DFT results

Task: estimate the rVV10 result for ZrMoTe$_{4}$ (P2$_{1}$/m).
Answer: cell volume per atom 28.8 Å³ per atom